Computed values

When SiHMe3 adsorbed on bare GaN(10-10) (coverage 1.01 per nm², reacted: split into SiC2H7 (on N) and CH3 (on Ga), 1 Si-C bond opened) is calculated with RPBE-D3//r2SCAN+rVV10 (remark: not checked against measurements; other products may be lower), the reactive adsorption energy from the gas (negative if exothermic) is -2.46 eV.
We ran r2SCAN on r2SCAN+rVV10 geometries on a Cl atom (bonded to Hf of the surface; accepting an H bond from O) of reacted HCl (split into Cl (on Hf) and H (on O)) on hydroxylated monoclinic HfO2(001), with 7.6 bridging OH per nm² (coverage 0.95 per nm²) (remark: other products may be lower) and found that its Bader charge of Cl (ground state) is -0.72 e, its Bader charge of Cl (with the core hole, counting its charge) is 0.04 e and its adsorbate's gain of Bader electrons with the core hole (which overstates the charge transfer) is 0.23.
We ran ωB97M-V/SMD//B3LYP-D4 on the rupture of the Si–N linkage of Si(OH)3-NHSi(OH)3, a molecular model of silicon nitride, by HF together with HCl in aqueous medium (3 further explicit waters, etchant at 1 mol/L, its parts already together, associative path) (remark: this method missed its lab check; ωB97M-V's Si-N barriers are far below those from measured etch rates) and found that its gas-phase electronic part of the Gibbs energy barrier at 25 °C is -25.8 kJ/mol, its continuum solvation part of the Gibbs energy barrier at 25 °C is 43.1 kJ/mol, its zero-point part of the Gibbs energy barrier at 25 °C is -4.3 kJ/mol, its thermal enthalpy part of the Gibbs energy barrier at 25 °C is -2.0 kJ/mol and its entropic (-TΔS) part of the Gibbs energy barrier at 25 °C is 3.8 kJ/mol.
We ran DFT-r2SCAN on Cl bound to the B vacancy in titanium diboride in P6/mmm, No. 191 (Cl next to 3 B and 6 Ti) (remark: rough, from a coarse k-mesh) and found that its relaxation volume is 9.2 Å³.
When a shorted thin-film capacitor of wurtzite-structured Al0.67Sc0.33N(0001) with Ti-terminated TiN(111) as top and bottom electrodes (8 cation planes thick, ordered alloy with zigzag chains of the rarer cation, rock-salt TiN strained to fit the film, abrupt single-domain model, with Ru in place of the metal of the electrode's first plane at its top interface, polarized toward the top interface) is calculated with PBEsol on r2SCAN+rVV10 geometries (remark: the same calculation in HSE06 missed its lab check; the electrode is strained by up to 5.6%), the electron barrier (interface that the polarization points away from) is 0.48 eV, the electron barrier (interface that the polarization points toward) is 1.48 eV, the hole barrier (interface that the polarization points away from) is 2.38 eV and the hole barrier (interface that the polarization points toward) is 1.38 eV.
When an O atom (in C11H10Co2O5; bonded to C) of the adsorbed product of the step CCTBA → CO* + C11H10Co2O5* (CCTBA dissociates at its Co-C bond) on bare Mo(110) (coverage 0.89 per nm²) is calculated with PBEsol ΔSCF on r2SCAN+rVV10 geometries (remark: not checked against measurements; the product may have lower forms; a charge-transfer final state, so the main line may lie higher), the core-level O 1s binding-energy shift (relative to O bonded to C in gaseous CCTBA, after adding the adsorbate-free surface's work function) is -2.07 eV.
We ran r2SCAN on r2SCAN+rVV10 geometries on a surface O atom (bonded to Si, and to Zr of the adsorbate; accepting 2 H bonds from N; level with the adsorbate-free surface's top heavy atom) beside reacted Zr(NMe2)4 (turned into C8H25N4Zr (with H from the slab, on O)) on β-Si3N4(0001) slab terminated by 6.0 OH and 6.0 NH per square nanometer of surface (coverage 0.67 per nm²) (remark: the surface is metastable, as it has a lower form; other products may be lower) and found that its Bader charge of O (ground state) is -1.54 e and its Bader charge of O (with the core hole, counting its charge) is -0.90 e.
We ran HSE06 ΔSCF on r2SCAN+rVV10 geometries on a Xe atom (bonded to 2 F) of intact adsorbed XeF2 on bare anatase TiO2(101) (coverage 0.86 per nm²) (remark: its lab check passed, but had no case like this; at best metastable, as a reacted form is lower; less sure, as electrons probably drifted into a level that the hole pulls down) and found that its core-level Xe 3d5/2 binding energy (from the vacuum level of the adsorbate-free surface, calibrated to one measured line) is 678.75 eV.
We ran DFT-HSE06 on an intact Si–Si bond near the interface between SiO2 and relaxed Si0.5Ge0.5(001) (0.7 Å into the Si0.5Ge0.5 from interface 2, total charge 0, reaction: Si-Si + H2O → Si-OH + H-Si) (remark: one path at one site in one model; not checked against measurements) and found that its energy of the initial state relative to the neutral site alone and H2O in the gas is 0.26 eV, its energy of the transition state relative to the neutral site alone and H2O in the gas is 2.14 eV and its energy of the final state relative to the neutral site alone and H2O in the gas is 0.55 eV.
When rutile-type TiO2 with 1 substitutional Al on the Ti sublattice and 1 interstitial H per 8-formula-unit cell (lowest arrangement found, (101) film clamped to the lattice of IrO2, space group P1, the ideal rutile cell's axes) is calculated with DFT-PBEsol (remark: not checked against measurements; for one orientation of the dopants; the film keeps a shear from its dopants' order), the lattice constant a is 4.686 Å, the lattice constant b is 4.413 Å and the lattice constant c is 2.942 Å.
When an O atom (in C6H17HfN2O; bonded to H and Hf; accepting 2 H bonds from O) of the adsorbed product of the step O-Hf(NEtMe)3* + H2O → O-Hf(NEtMe)2(OH)* + HNEtMe (earlier: Hf(NEtMe)4 binds at O-H and loses NEtMe as HNEtMe) on a-Ta2O5 (4.7 OH/nm²) (coverage 0.79 per nm²) is calculated with HSE06 ΔSCF on r2SCAN+rVV10 geometries (remark: not checked against measurements; one small patch, and a learned potential made the glass; the surface is metastable, as it has a lower form; the product may have lower forms), the core-level O 1s binding-energy shift (relative to O bonded to 2 H in gaseous H2O) is -3.76 eV.
When adsorbed Hf(HCl)(NH2)Cl on Hf/N-terminated HfN(100) is calculated with RPBE//rev-vdW-DF2 (remark: the same calculation in rev-vdW-DF2 missed its lab check; some starts fell apart, so it may be short-lived), the formation energy (against Hf(s), HCl(g), NH3(g) and H2(g)) is -2.48 eV.
When the reaction Si-CH3 + CH3OH → Si-OCH3 + CH4 of one molecule with one Si-CH3 bond in organosilica glass (SiCOH) with equimolar CH3 and Si (model composition Si22C22O33H66) (at one 1.84 Å bond picked as typical, with the attacked Si bonded to 3 O and 1 C, and the leaving C to 3 H and 1 Si at angles of 110°, 111° and 112° to the bond) is calculated with PBE0-D3(BJ) on r2SCAN+rVV10 geometries (remark: not checked against measurements; the glass is a bond-switching model), the energy of the molecule beside the bond before it reacts (relative to the free gas and the empty glass) is -0.03 eV.
When a Ga atom (bonded to 5 O at 1.84 to 2.11 Å) in amorphous InGaO_x (In/Ga = 1/2) (defect-free, quenched sample 7) is calculated with HSE06 on r2SCAN geometries (remark: such values missed their lab check; a learned potential made the glass), the quadrupole coupling C_Q of ⁷¹Ga is 15.5 MHz.
When an extra Br atom in amorphous Ti42Si8N50 (in one cell, at the most stable site, with nearby atoms Ti 2.49, Ti 2.55, Ti 2.71, Ti 2.72, Si 2.75, N 2.78 Å away, without zero-point energy) is calculated with DFT-r2SCAN (remark: not checked against measurements; the glass itself settled at a site, which makes this unsure; a most stable site has a host atom moved to another place, and a lower one may have been missed; a learned potential made the glass), the solution energy at the most stable site (per atom, from Br2 gas) is -1.03 eV.
We ran HSE06 ΔSCF on r2SCAN geometries on an O atom (neighbours Zn at 1.96 Å (which has 4 O), Zn at 1.97 Å (4 O), Zn at 2.02 Å (5 O), In at 2.14 Å (6 O)) in amorphous InZnO_x (In/Zn = 1/5) (defect-free, quenched sample 5) (remark: not checked against measurements; a learned potential made the glass) and found that its core-level O 1s binding-energy shift (relative to its element's mean in the defect-free film) is -0.14 eV.